Calculated properties

formula & space group & system & functional & remark & result \\
\hline
amorphous In-Zn-O with In:Zn = 5:1 & - & In atom (bonded to 6 O at 2.14 to 2.31 Å), defect-free, quenched sample 2 & LAK on r2SCAN geometries & such values missed their lab check, which had only other elements; a learned potential made the glass; the sign means little, as η is near 1 & indium-115 quadrupolar coupling C_Q -176 MHz \\
clean Ir(111) & - & N atom (bonded to H and 2 C, and to Ir of the surface) of intact adsorbed HNMe2, coverage 0.98 per nm² & r2SCAN on r2SCAN+rVV10 geometries & - & net Bader charge of the nitrogen atom in the ground state -1.10 e; Bader charge on N in the core-hole state, including the charge of the hole -1.18 e; Bader electrons gained by the adsorbate upon core-hole creation (overestimates the charge transfer) 0.46 \\
Hf0.5Zr0.5O2 + 6.25 at.% B (cation basis), orthorhombic Pbca, antipolar, with 1.56% of O sites empty to balance the dopant charge & - & stress-free, one quasi-random Hf15Zr15B2O63 cell & r2SCAN+rVV10 & - & volume per cation site 33.24 Å^3 \\
alpha-Al2O3 & - & W(Al), charge +3 & HSE06 hybrid DFT & - & W–O interatomic distance (3 closest O neighbours) 1.83 Å; W–O stretching force constant for the 3 nearest O neighbors 23.3 eV/Å²; d(W–O) for the 4th–6th nearest O atoms 1.97 Å; W–O stretching force constant for the 4th to 6th nearest O atoms 9.2 eV/Å² \\
4% biaxially tensile-strained free-standing ML 2H-WS2 containing one C_S defect & - & - & dielectric-dependent range-separated hybrid r2SCAN & - & equilibrium charge state at midgap 0.00 e; maximum stable charge state 0.00 e; minimum stable charge state -1 e \\
gaseous Ti(SiH3)Cl3 & - & name: trichloro(silyl)titanium & binary-encounter-Bethe (BEB) theory on Hartree-Fock orbitals with an ωB97M-V threshold & not checked against measurements; Hartree-Fock's electronic state may differ from DFT's & electron-impact TICS at 70 eV 16.1 Å²; electron-impact TICS at 100 eV 15.5 Å²; electron-impact TICS at 200 eV 12.0 Å²; electron-impact TICS at 500 eV 6.95 Å²; electron-impact TICS at 1000 eV 4.18 Å² \\
clean Ru(0001) & - & inhibitor layer of 1,2,4-triazole (bound by triazole → C2H3N3*), 1.57 nm² cell & r2SCAN+rVV10 & this method missed its lab check on layers' densities and losses & coverage-dependent reaction energy per added molecule (0 to 0.6 molecules per nm²) -3.58 eV; coverage-dependent reaction energy per added molecule (0.6 to 1.3 molecules per nm²) -3.29 eV; coverage-dependent reaction energy per added molecule (1.3 to 1.9 molecules per nm²) -3.15 eV; coverage-dependent reaction energy per added molecule (1.9 to 2.5 molecules per nm²) -3.34 eV; coverage-dependent reaction energy per added molecule (2.5 to 3.2 molecules per nm²) -3.03 eV; coverage-dependent reaction energy per added molecule (3.2 to 3.8 molecules per nm²) -2.96 eV \\
the gas-phase reaction SiMe2(NMe2)2 + HF → SiMe2F(NMe2) + HNMe2 & - & - & transition-state theory on PBE0-D3(BJ) & not checked against measurements; the barrier from the reactants' complex may be much higher & lg(k′/s⁻¹) at 200 °C and 100 Pa coreactant partial pressure, pseudo-first-order 0.7; lg(k′/s⁻¹) at 300 °C and 100 Pa coreactant partial pressure, pseudo-first-order 0.9; lg(k′/s⁻¹) at 400 °C and 100 Pa coreactant partial pressure, pseudo-first-order 1.1 \\
Al3Y & P63/mmc, #194 & Y_Al–V_Al defect complex & r2SCAN meta-GGA & not checked against measurements & migration volume ΔVm along [001] 4.1 Å^3; effective attempt frequency from the Vineyard formula, c direction 5.0 THz; modulus of the saddle-point imaginary phonon frequency for c-axis migration 3.7 THz \\
beryllium-doped wurtzite Zn0.67Mg0.33O (8.33% of cation sites) & - & stress-free, one quasi-random Zn28Mg16Be4O48 cell, single domain & GGA-PBEsol & not checked against measurements & piezoelectric modulus e33 1.41 C m⁻²; piezoelectric modulus e31 -0.62 C m⁻²; piezoelectric modulus e15 -0.44 C m⁻²; e31,f piezoelectric coefficient of a substrate-clamped film -1.36 C m⁻² \\
CH3CH(CH3)O* + NH3* → CH3CH(CH3)OH* + NH2* on TiN(100) (N/Ti termination) & - & - & harmonic transition-state theory on optB88-vdW//rev-vdW-DF2 & the same calculation in rev-vdW-DF2 missed its lab check on barriers; the saddle has no imaginary mode on a rigid slab & log10 of the forward rate coefficient in s⁻¹ per surface site at 200 °C, for unit coverages of the reactants 2.5; log10 of the forward rate coefficient in s⁻¹ per surface site at 300 °C, for unit coverages of the reactants 4.4; log10 of the forward rate coefficient in s⁻¹ per surface site at 400 °C, for unit coverages of the reactants 5.8 \\
ZrO2(-111) (monoclinic, clean surface) & - & Hf atom (bonded to 4 N, and to 2 O of the surface) of intact adsorbed Hf(NMe2)4, coverage 0.75 per nm² & r2SCAN ΔSCF on r2SCAN+rVV10 geometries & its lab check passed, but had no case like this; its calibration, in a metal, may not carry over; less sure for a transition metal in a compound & Hf 4f7/2 XPS peak position on a binding-energy scale zeroed at the adsorbate-free surface's vacuum level and calibrated with one measured line 20.44 eV \\